DFT results

1. Al3CuPt4Sr2 in P-4m2, neutral aluminum vacancy (4-fold site), supercell size: 30 atoms, reference: pure elements: r2SCAN+SOC defect formation energy 1.97 eV
2. InHg2AgTe4 in I-42m, substitutional bismuth impurity at the tellurium site, 1 out of 16: r²SCAN lattice constant a 6.552 Å, lattice constant c 13.02 Å, mean distance from the doped site to its 4 nearest neighbours 2.853 Å, change in volume per atom 0.161 %